DFT results

Ca$_{3}$Mg (#194) by HSE06 (remark: doubtful: it includes the strain energy of another functional's geometry) → energy of mixing from Mg and Ca in the P63/mmc structure -4.451 meV/atom